DFT results

| formula | system | functional | remark | ¹⁷O quadrupole coupling constant (C_Q) [MHz] | electric field gradient asymmetry parameter |
|---|---|---|---|---|---|
| amorphous InGaZnO4 of low density (5.24 g/cm³) | O atom (bonded to 1 Ga and 2 Zn; 3.55 Å from the defect) at interstitial H (charge +1; as a hydroxyl; nearest metals Ga at 2.3 Å, Zn at 2.6 Å, In at 2.6 Å, Zn at 3.1 Å and Zn at 3.4 Å) | r2SCAN | such values missed their lab check; a learned potential made the glass | 5.02 | 0.51 |